First-principles data

We ran r²SCAN ΔSCF on an In atom (neighbours O at 2.02, 2.09, 2.10, 2.19 and 2.29 Å; nearest metal In at 3.22 Å; 2.44 Å from the defect) at an O vacancy (charge +2; the missing O was bonded to 1 In and 2 Ga; nearest metals Ga at 2.1 Å, In at 2.4 Å, Ga at 2.6 Å, In at 3.3 Å and In at 3.3 Å) in a-InGaO (In:Ga = 2:1) (remark: not checked against measurements; a learned potential made the glass; without the cell's charged background, about 0.2 eV higher per unit of positive charge) and found that its core-level In 3d binding-energy shift (relative to its element's mean in the defect-free film) is 0.09 eV.